First-principles data

Crystal  Space group  Theory  Lowest optical phonon at the zone centre (negative if imaginary) [cm⁻¹]
MnRuRhGe  F-43m  LDA  192.6